orthorhombic SrLa5Ag6 [Cmmm, orthorhombic]
functional: HSE06 hybrid DFT
calculated band gap: 0.00 eV

monoclinic ordered Mg0.25Zn0.75Se0.25S0.25Te0.5 [C2, monoclinic]
functional: r2SCAN meta-GGA
volume: 25.6 Å³/atom